DFT results

| Crystal | System | Functional | Remark | Overall reaction energy per atom removed [eV] |
|---|---|---|---|---|
| fluorinated (0001)-oriented alpha-phase Al2O3, fluorine areal density 15.3×10¹⁴ cm⁻² | reaction Al* + 3 F* + 2 pyridine(g) → Al vacancy + AlF3(py)2(g) (py = pyridine) at a top Al atom (originally bonded to 3 O and 3 F), A = 1.37 nm² per surface cell | RPBE//r²SCAN+rVV10 | not checked against measurements | 0.51 |